Formula	Space group	System	Method	Energy of the lowest empty d state above the CBM (G0W0 on r2SCAN+U, with SOC) [eV]
Cu$_2$In$_2$MnO$_6$Zn	Pm	start: r²SCAN+U	spin-polarised G0W0 from r²SCAN+U (with r²SCAN+U's spin-orbit coupling added)	4.15